First-principles data

At the r2SCAN with independent particles and HSE06's gap, at long wavelengths level, LiInSnP2S (space group Pca21) (gap: HSE06, wavelength: 589, thickness: 500) shows a long-wave refractive index by independent particles of 2.72 and a long-wave birefringence by independent particles of 0.041.
According to r2SCAN with independent particles and G0W0's gap, at long wavelengths, ThNI (space group P4/nmm) (gap: G0W0, wavelength: 589, thickness: 500) has a long-wave refractive index by independent particles of 2.31 and a long-wave birefringence by independent particles of 0.098.
At the r2SCAN with independent particles and HSE06's gap, at long wavelengths level, C$_{42}$H$_{22}$O$_{2}$N$_{6}$S$_{8}$ (space group P-1) (gap: HSE06, wavelength: 589, thickness: 500) shows a long-wave refractive index by independent particles of 2.26 and a long-wave birefringence by independent particles of 1.223.
At the r2SCAN with independent particles and HSE06's gap, at long wavelengths level, W$_{8}$Cu$_{10}$O$_{29}$ (space group C2/m) (gap: HSE06, wavelength: 589, thickness: 500) shows a long-wave refractive index by independent particles of 2.41 and a long-wave birefringence by independent particles of 0.145.